DFT results

| Crystal | System | Method | Remark | Energy relative to the wurtzite film [meV per formula unit] |
|---|---|---|---|---|
| B-doped layered hexagonal Al0.67Sc0.33N (16.7% of cation sites, layers held flat) | clamped to the wurtzite phase's (0001) plane at -3% biaxial strain, one quasi-random Al24Sc16B8N48 cell | r²SCAN+rVV10 | not checked against measurements | 253.4 |
| AlN with the flat-layer hexagonal structure, held unbuckled | clamped to the wurtzite phase's (0001) plane at 0% biaxial strain | r²SCAN+rVV10 | not checked against measurements | 434.9 |
| In-doped layered hexagonal GaN (33.3% of cation sites, layers held flat) | clamped to the wurtzite phase's (0001) plane at 0% biaxial strain, one quasi-random Ga32In16N48 cell | r²SCAN+rVV10 | not checked against measurements | 519.8 |
| layered hexagonal (held flat) GaN with Sc on 16.7% of the cation sites | clamped to the wurtzite phase's (0001) plane at -2% biaxial strain, one quasi-random Ga40Sc8N48 cell | HSE06 on r²SCAN+rVV10 geometries | not checked against measurements | 561.1 |